DFT results

At the DFT-r2SCAN level, the (110) facet of Zr2Pt2GaSb (No. 122) (film thickness 8.8 Å) shows a mean distance to the nearest neighbour of 2.625 Å, a distance between the film's outermost nuclei of 7.133 Å and a shortest distance between two atoms of 2.576 Å.
According to DFT-r2SCAN, the (11-20) facet of Pt2NiCuAl6 (No. 156) (film thickness 4.1 Å) has a mean distance to the nearest neighbour of 2.480 Å, a distance between the film's outermost nuclei of 2.183 Å and a shortest distance between two atoms of 2.432 Å.
According to DFT-r2SCAN, the (100) surface of KAgInCl6 (C2) (6.9 Å film) has a mean distance to the nearest neighbour of 2.494 Å, a distance between the film's outermost nuclei of 5.967 Å and a shortest distance between two atoms of 2.364 Å.
According to DFT-PBEsol, the (100) facet of LaBi2Sb2 (No. 63) (film thickness 9.0 Å) has a mean distance to the nearest neighbour of 3.102 Å, a distance between the film's outermost nuclei of 8.153 Å and a shortest distance between two atoms of 2.958 Å.
According to DFT-HSE06, the (010) facet of Cd4HgS4Se (No. 8) (film thickness 8.3 Å) has a mean distance to the nearest neighbour of 2.497 Å, a distance between the film's outermost nuclei of 6.988 Å and a shortest distance between two atoms of 2.463 Å.
At the DFT-PBEsol level, the (100) facet of Nb6MoCr (No. 139) (film thickness 6.8 Å) (remark: doubtful: the cells may be in different spin or electronic states, so their differences needn't come from the stated change) shows a mean distance to the nearest neighbour of 2.698 Å, a distance between the film's outermost nuclei of 4.547 Å and a shortest distance between two atoms of 2.593 Å.
According to DFT-r2SCAN, the (010) facet of NiAgIn2 (No. 44) (film thickness 4.3 Å) has a mean distance to the nearest neighbour of 2.548 Å, a distance between the film's outermost nuclei of 6.782 Å and a shortest distance between two atoms of 2.530 Å.
At the DFT-r2SCAN level, the (110) facet of Pt3Cu2 (No. 83) (film thickness 4.3 Å) shows a mean distance to the nearest neighbour of 2.553 Å, a distance between the film's outermost nuclei of 3.336 Å and a shortest distance between two atoms of 2.509 Å.